Computed values

α-cristobalite SiO2(101) with 4.9 single silanols per nm², etch step (*O)3SiH + HF(g) + H2O(g) → (*O)2SiHF + *OH + H2O(g) (HF breaking the Si-O back bond, with H2O as the proton's relay), 1.63 nm² cell | RPBE//r2SCAN+rVV10 (remark: r2SCAN+rVV10 missed its lab check on barriers; a better way to the gas may need less) | overall energy barrier (largest increase from any state to a subsequent one, including desorption): 1.37 eV
chlorine-terminated Si(001)-2×1 surface, reaction SiH4(g) + Cl* → SiH3* + HCl(g) (exchange with a surface group; the two bonds swap partners) at a surface Si atom, 2.36 nm² slab cell | ωB97M-V//r2SCAN+rVV10 with a CCSD(T) cluster correction (remark: not checked against measurements; includes a rearrangement after desorption; other bonds change too) | overall energy barrier including desorption (largest rise from any state to a later one): 2.06 eV